## rhombohedral Ga<sub>3</sub>B<sub>4</sub>P<sub>7</sub> (space group R3m)
PET-OMat-S (machine-learned potential) results
bulk modulus: 111 GPa